Calculated properties

AlGa3N2PSb in Imm2 by DFT-PBEsol → density of states within about 0.4 eV of the Fermi energy 0.162 states/eV per atom, excess enthalpy over a mechanical mixture of Amm2 Ga4N2PSb and Amm2 Al4N2PSb 5.838 meV/atom